tetragonal cesium lithium magnesium telluride CsLiMgTe2 in I-4m2 by SCAN+rVV10 → formation energy -1.2 eV/atom
LaAg4 in I4/mmm by r²SCAN+SOC → volume 22 Å³/atom
Si3GeN4O2 in P1 by DFT (PBEsol) → volume 12 Å³/atom
orthorhombic GeSiC in Imm2, +3% [100] uniaxial strain, lateral dimensions fixed by PET-OMAD-S (machine-learned potential) → lowest optical phonon at the zone centre (negative if imaginary) 130.9 cm⁻¹
HfRuI2Br4 in C2/m by vdW-DF → shear modulus (Hill average) 5.21 GPa, Young's modulus (Hill average) 13.42 GPa, highest zone-centre vibration of the computed cell 223.6 cm⁻¹, Poisson's ratio (Hill average) 0.287
orthorhombic Sr4Ir2Pt2C3N in Fmmm by r2SCAN meta-GGA → density of states within about 0.4 eV of the Fermi level 0.333 states/eV per atom
tetragonal Sc-Ru-In compound Sc4Ru3In in P4/mmm by PET-OMat-S (machine-learned potential) → lowest optical phonon at the zone centre (negative if imaginary) 96.19 cm⁻¹
hexagonal Ti-Cu-Ga compound TiCu2Ga in P63/mmc by SevenNet-l3i5 (machine-learned potential) → formation energy -0.2 eV/atom